| Crystal | Symmetry | Method | Remark | Result |
|---|---|---|---|---|
| Nd(HSeO3)(SeO3)·2H2O | P212121 | r2SCAN+rVV10 | 4f levels left out | calculated least direct gap 5.19 eV |
| Ni3Se4Ta | P-43m | HSE06 hybrid DFT | - | calculated least direct gap 1.73 eV |
| CrMg5Se6 | C2/m | HSE06 hybrid DFT | - | calculated least direct gap 1.75 eV |
| sodium uranate(V) | Pnma | HSE06 hybrid DFT | - | calculated least direct gap 3.78 eV |
| AlNiS7Sm3 | P6_3 | HSE06 hybrid DFT | 4f levels left out | calculated least direct gap 3.01 eV |
| HgNdRbTe3 | Cmcm | HSE06 hybrid DFT | 4f levels left out | calculated least direct gap 1.63 eV; calculated band gap with spin-orbit coupling 1.41 eV; calculated least direct gap with spin-orbit coupling 1.41 eV |
| lutetium thiophosphate | P2_1/c | HSE06 hybrid DFT | - | calculated least direct gap 3.13 eV; calculated band gap with spin-orbit coupling 3.13 eV |
| Ba2O5RbTa | Immm | HSE06 hybrid DFT | - | calculated least direct gap 4.83 eV; calculated band gap with spin-orbit coupling 4.78 eV; calculated least direct gap with spin-orbit coupling 4.83 eV |
| HoK3Nd2O6 | C2/m | HSE06 hybrid DFT | 4f levels left out | calculated least direct gap 5.33 eV |
| Na2LiAg3Cl6 | C2/m | HSE06 hybrid DFT | - | calculated least direct gap 4.25 eV; calculated band gap with spin-orbit coupling 4.04 eV |
| BiCa2CrO6 | P2_1/m | HSE06 hybrid DFT | - | calculated least direct gap 1.90 eV; calculated band gap with spin-orbit coupling 1.90 eV |
| HfO6Sr2Tc | Fm-3m | HSE06 hybrid DFT | - | calculated least direct gap 2.65 eV |